When wurtzite AlN with Zn on 16.7% of the cation sites and Si on 16.7% of the cation sites ((0001) film at +2% biaxial strain, one quasi-random Al32Zn8Si8N48 cell, lowest unconstrained path found for polarization reversal in 48 formula units) is calculated with HSE06 on r2SCAN+rVV10 geometries, the theoretical band gap Eg (at the transition state) is 3.68 eV.
When In/F co-doped SrZrO3 perovskite (1 In replacing Zr and 1 F replacing O per 8 f.u.) (lowest-energy configuration found, zero stress, space group P1) is calculated with DD-PBE0 on r2SCAN+rVV10 geometries (remark: not checked against measurements), the theoretical band gap Eg is 5.62 eV.
We ran HSE06 on r2SCAN+rVV10 geometries on polar o-Hf0.5Zr0.5O2 co-doped on the cation sublattice with Sc (6.25%) and W (3.12%) (zero external stress, single Zr15Hf14Sc2WO64 SQS cell, concerted ferroelectric switching via tetragonal geometry) and found that its theoretical band gap Eg (at the transition state) is 4.10 eV.
When antipolar Pbca-ZrO2 with 6.25% of the host cations replaced by holmium and 1.56% of the oxygen sites left vacant to compensate (0 GPa, Zr30Ho2O63 quasirandom supercell, single configuration) is calculated with HSE06 on r2SCAN+rVV10 geometries (remark: not checked against measurements; 4f levels left out), the theoretical band gap Eg (counting any defect levels) is 4.91 eV.
When layered hexagonal (held flat) AlN with Ca on 8.33% of the cation sites and Ti on 8.33% of the cation sites (clamped to the wurtzite phase's (0001) plane at +1% biaxial strain, one quasi-random Al40Ca4Ti4N48 cell) is calculated with HSE06 on r2SCAN+rVV10 geometries (remark: this method missed its lab check), the theoretical band gap Eg (counting any defect levels) is 2.14 eV.
We ran r2SCAN+rVV10 on Sn-alloyed polar Pca2₁ ZrO2 with Sn on 6.25% of cation sites ((111) film, in-plane biaxial strain +2%, a single quasi-random Zr30Sn2O64 configuration) (remark: not checked against measurements) and found that its theoretical band gap Eg (counting any defect levels) is 4.25 eV.
We ran HSE06 on r2SCAN+rVV10 geometries on rocksalt-structured ZnS with substitutional Mg at a cation fraction of 33.3% (0 GPa, Zn32Mg16S48 quasirandom supercell, single configuration) (remark: this method missed its lab check) and found that its theoretical band gap Eg (counting any defect levels) is 1.62 eV.
We ran HSE06 on r2SCAN+rVV10 geometries on a bilayer of α-In2Se3-type In2Te3 (fourfold side up) on α-In2Se3-type In2Te3 (fourfold side down) in AbBcA BaCcB stacking (sites lettered from the bottom, anions in capitals) (remark: not checked against measurements; a layer's own planes slip at some shifts, so it may keep its form only by symmetry) and found that its theoretical band gap Eg is 1.07 eV.